In3S4 (I41/amd), Pb_In center (6-fold site), 1/12 substitution | PET-OMat-S (machine-learned potential) | substitutional energy 0.01 eV
Hf5Te4 (I4/m), Sr substituting for Hf (13-fold site), 1 in 15 | r²SCAN+SOC (remark: doubtful: it includes the strain energy of another functional's geometry) | substitutional energy 0.68 eV
W3RhB3 (Cmcm), S_B center (next to 2 B), 1/18 substitution | DFT-PBEsol | substitutional energy 3.56 eV
TiHf2TaSe8 (C2/m), Te_Se center (next to 1 Hf and 2 Ta), 1/24 substitution | MACE-MPA-0 (machine-learned potential) (remark: doubtful: it includes the strain energy of another functional's geometry) | substitutional energy 0.66 eV
Ti2Ni (Fd-3m), Pt substituting for Ni, 1 in 8 | r²SCAN+rVV10 | substitutional energy -1.45 eV
Ca2Cu3ZnGa4 (P-4m2), Al_Ga center (site 3 of 3), 1/16 substitution | optB88-vdW (remark: doubtful: it includes the strain energy of another functional's geometry) | substitutional energy 0.16 eV
In4Al3As2Sb5 (Cm), Pb substituting for In (site 3 of 4), 1 in 12 | rMS-RPBEl (remark: doubtful: it includes the strain energy of another functional's geometry) | substitutional energy 0.95 eV
Zr2TiGeO8 (P2), Sb_Ge center, 1/4 substitution | DFT-PBEsol (remark: doubtful: two programs disagree under PBEsol) | substitutional energy 1.61 eV
TaNbP2 (C2), Zr substituting for Ta (site 2 of 2), 1 in 9 | MACE-MPA-0 (machine-learned potential) | substitutional energy -0.60 eV
SbSe (P-3m1), Cl_Se center (site 3 of 3), 1/24 substitution | rVV10 | substitutional energy -0.37 eV
YFe2GeP (I4mm), As_P center, 1/5 substitution | hybrid DFT (HSE06) | substitutional energy 1.00 eV
Ti2ZnN MAX phase, Pb_Ti center, 1/16 substitution | r²SCAN+rVV10 | substitutional energy 3.37 eV